Simulation summary

Task: estimate the PBEsol result for ordered Mg0.5Cd0.25Zn0.25O (space group P3m1) (shear strain of +4.5% between the [1-100] and [0001] directions).
Answer: energy relative to the unstrained cell 2.516 meV/atom and shear stress 1.403 GPa